Simulation summary

Cd5SeS4 [I4/m]; DFT-r2SCAN; volume 20.8 Å³/atom
tetragonal Au2MoO4 [P4/nbm]; DFT-r2SCAN; volume 15.3 Å³/atom
tetragonal Hg2TlI [I4/mmm]; r2SCAN+rVV10; volume 33.5 Å³/atom
orthorhombic RuTeS [Pbca]; DFT-r2SCAN; volume 18.9 Å³/atom
monoclinic Ni3Pt [P2/m]; DFT-r2SCAN; volume 11.9 Å³/atom
orthorhombic Zn2Ni11O13 [Immm]; DFT-HSE06; volume 9.2 Å³/atom
monoclinic Ba3SnO5 [C2]; DFT-r2SCAN; volume 17.7 Å³/atom
tetragonal KNaNd4Co4Si4 [P4mm]; r2SCAN+rVV10; volume 23.6 Å³/atom